Computed values

[r2SCAN] Ca2MgS3 (space group P-3m1): electronic permittivity = 4.75, ionic permittivity = 7.57, refractive index = 2.18, birefringence = 0.005, reflectance below the gap = 0.138, electronic polarisability = 16.9 Å³ per formula unit
[HSE06] Mg2Mn2O9Ta2 (space group P-3c1): electronic permittivity = 3.93, refractive index = 1.98, birefringence = 0.011, reflectance below the gap = 0.109, electronic polarisability = 20.0 Å³ per formula unit
[HSE06] HfGeS4 (space group Cmc21): electronic permittivity = 6.54, refractive index = 2.56, birefringence = 0.489, reflectance below the gap = 0.192, electronic polarisability = 20.1 Å³ per formula unit
[HSE06] CdMg3Te4 (space group P-43m): electronic permittivity = 5.44, refractive index = 2.33, birefringence = 0.000, reflectance below the gap = 0.160, electronic polarisability = 38.4 Å³ per formula unit
[r2SCAN] antifluorite Ca2Sn: electronic permittivity = 9.84, ionic permittivity = 5.06, refractive index = 3.14, birefringence = 0.000, reflectance below the gap = 0.267, electronic polarisability = 19.1 Å³ per formula unit
[HSE06] Mg4SSe3 (space group R3m): electronic permittivity = 4.11, refractive index = 2.03, birefringence = 0.004, reflectance below the gap = 0.115, electronic polarisability = 24.4 Å³ per formula unit
[HSE06] F7MnY (space group P2_1/c): electronic permittivity = 2.51, refractive index = 1.58, birefringence = 0.010, reflectance below the gap = 0.051, electronic polarisability = 9.38 Å³ per formula unit
[HSE06] Ag5(AsO4)Se (space group P4/nmm): electronic permittivity = 5.67, refractive index = 2.38, birefringence = 0.138, reflectance below the gap = 0.167, electronic polarisability = 26.1 Å³ per formula unit
[HSE06] Ba2BiCoO5 (space group Cmc2_1): electronic permittivity = 4.60, refractive index = 2.14, birefringence = 0.188, reflectance below the gap = 0.132, electronic polarisability = 20.4 Å³ per formula unit
[r2SCAN] PrBi2O4Cl (space group P4/mmm): electronic permittivity = 5.19, ionic permittivity = 27.2, refractive index = 2.28, birefringence = 0.172, reflectance below the gap = 0.152, electronic polarisability = 19.7 Å³ per formula unit
[HSE06] KReO4 (space group I41/a): electronic permittivity = 2.59, refractive index = 1.61, birefringence = 0.037, reflectance below the gap = 0.055, electronic polarisability = 8.40 Å³ per formula unit; vs measured: refractive index = 1.643 (tetragonal, at 589 nm)
[HSE06] CaBr2·6H2O (space group P321): electronic permittivity = 2.52, refractive index = 1.59, birefringence = 0.047, reflectance below the gap = 0.051, electronic polarisability = 17.6 Å³ per formula unit
[PBEsol+U] CuMnO3 (space group P-1): electronic permittivity = 9.20, ionic permittivity = 6.56, refractive index = 3.03, birefringence = 0.265, reflectance below the gap = 0.254, electronic polarisability = 8.51 Å³ per formula unit
[HSE06] AgMnO8P2 (space group C2/m): electronic permittivity = 4.54, refractive index = 2.13, birefringence = 0.339, reflectance below the gap = 0.130, electronic polarisability = 17.9 Å³ per formula unit
[HSE06] Au2F8Mg (space group P2_1/c): electronic permittivity = 2.45, refractive index = 1.56, birefringence = 0.177, reflectance below the gap = 0.048, electronic polarisability = 11.9 Å³ per formula unit
[HSE06] Ba3BrInSe4 (space group I4/mcm): electronic permittivity = 5.23, refractive index = 2.29, birefringence = 0.082, reflectance below the gap = 0.153, electronic polarisability = 39.3 Å³ per formula unit
[HSE06] CaMgPSbSr (space group Cmc2_1): electronic permittivity = 7.78, refractive index = 2.79, birefringence = 0.071, reflectance below the gap = 0.223, electronic polarisability = 23.4 Å³ per formula unit
[r2SCAN] Ca3O12Sc2Si3 garnet: electronic permittivity = 3.33, ionic permittivity = 7.47, refractive index = 1.82, birefringence = 0.000, reflectance below the gap = 0.085, electronic polarisability = 23.9 Å³ per formula unit
[r2SCAN] Ir2Se4Zn (space group Fd-3m): electronic permittivity = 12.5, ionic permittivity = 1.11, refractive index = 3.53, birefringence = 0.000, reflectance below the gap = 0.312, electronic polarisability = 27.4 Å³ per formula unit
[HSE06] F6KRb2Y (space group Fm-3m): electronic permittivity = 1.93, refractive index = 1.39, birefringence = 0.000, reflectance below the gap = 0.027, electronic polarisability = 11.4 Å³ per formula unit
[HSE06] Bi2Ti4O11 (space group C2/m): electronic permittivity = 5.62, refractive index = 2.37, birefringence = 0.168, reflectance below the gap = 0.165, electronic polarisability = 30.0 Å³ per formula unit
[HSE06] CoCuS4Sn (space group Imma): electronic permittivity = 9.05, refractive index = 3.01, birefringence = 0.121, reflectance below the gap = 0.251, electronic polarisability = 21.7 Å³ per formula unit
[r²SCAN+U and HSE06] CoFe4O8Zn (space group F-43m): electronic permittivity = 4.90, ionic permittivity = 10.4, refractive index = 2.21, birefringence = 0.000, reflectance below the gap = 0.143, electronic polarisability = 20.4 Å³ per formula unit
[HSE06] CsGdZnTe3 (space group Cmcm): electronic permittivity = 5.91, refractive index = 2.43, birefringence = 0.387, reflectance below the gap = 0.174, electronic polarisability = 32.0 Å³ per formula unit
[r²SCAN and r²SCAN+rVV10] AgCaSeTe2Y (space group Cmcm): electronic permittivity = 8.43, ionic permittivity = 10.7, refractive index = 2.90, birefringence = 0.096, reflectance below the gap = 0.238, electronic polarisability = 27.8 Å³ per formula unit
[r2SCAN] orthorhombic ZnGeN2 (space group Pna21): electronic permittivity = 5.52, ionic permittivity = 4.51, refractive index = 2.35, birefringence = 0.031, reflectance below the gap = 0.162, electronic polarisability = 6.51 Å³ per formula unit; vs measured: ZnGeN2 (Pna21): refractive index = 2.46 (film, at 632.8 nm, along c, ellipsometry)
[HSE06] C4H6CdClN2O4P (space group P-1): electronic permittivity = 2.89, refractive index = 1.70, birefringence = 0.193, reflectance below the gap = 0.067, electronic polarisability = 18.8 Å³ per formula unit
[r2SCAN] Sr2Zn3O5 (space group Immm) (remark: has imaginary modes): electronic permittivity = 4.29, refractive index = 2.07, birefringence = 0.106, reflectance below the gap = 0.122, electronic polarisability = 16.1 Å³ per formula unit, highest polar longitudinal frequency = 648 cm-1
[HSE06] BaUSi2O8 (space group Cmcm): electronic permittivity = 2.94, refractive index = 1.71, birefringence = 0.017, reflectance below the gap = 0.069, electronic polarisability = 16.8 Å³ per formula unit
[HSE06] H4LaNO8S2 (space group P2_1/m): electronic permittivity = 2.60, refractive index = 1.61, birefringence = 0.030, reflectance below the gap = 0.055, electronic polarisability = 14.8 Å³ per formula unit; vs measured: H4LaNO8S2 (phase not stated): refractive index = 1.655 (least principal value)
[HSE06] FFeO4Sr3 (space group I4/mcm): electronic permittivity = 3.45, refractive index = 1.86, birefringence = 0.056, reflectance below the gap = 0.090, electronic polarisability = 14.1 Å³ per formula unit
[r²SCAN+U and HSE06] MnMoO6Sr2 (space group P2_1/c): electronic permittivity = 4.81, ionic permittivity = 29.2, refractive index = 2.19, birefringence = 0.008, reflectance below the gap = 0.140, electronic polarisability = 17.2 Å³ per formula unit